Compound	Case	Theory	Remark	Bond length averaged over the stretching bonds [angstrom]
hydroxylated α-cristobalite SiO2(101) (single silanols, 4.9 OH/nm²)	band of the Si-O stretch of O bonded to Hf and Si (mixed with the Hf-O stretch of O bonded to Hf and Si; one mode per cell) at the reacting site after the step Hf-O-H* + HfCl4 → Hf-O-HfCl3* + HCl (earlier: HfCl4 binds at O-H and loses Cl as HCl, then H2O replaces the grafted group's Cl with OH, releasing HCl (three times)), simulation cell of 1.6 nm²	rev-vdW-DF2	the product may have lower forms	1.630